First-principles data

Crystal; System; Functional; Remark; r_min(Fe–O), charge state q = -2 [angstrom]; Fe off-site displacement, q = -2 [angstrom]; r_min(Fe–O), charge state q = -3 [angstrom]; Fe off-site displacement, q = -3 [angstrom]
B-niobium(V) oxide; Fe-for-Nb substitution (Fe_Nb); DD-RSH-CAM; this charge state isn't settled; 1.91; 0.11; 1.99; 0.10